Computed values

When CsRbH4N2 [Pm] is calculated with DFT-r2SCAN, the Hill shear modulus is 7.26 GPa, the modulus of elasticity (Hill average) is 18.58 GPa, the Poisson's ratio (Voigt–Reuss–Hill average) is 0.280, the polycrystalline longitudinal elastic wave velocity v$_{l}$ is 2.757 km s⁻¹ and the polycrystalline transverse sound velocity is 1.525 km s⁻¹.